First-principles data

Ta30Ir7Cu3 (Pmmm) (compare: mixture) was studied in DFT-LDA, where its calculated Eg (LDA) equals 0.00 eV.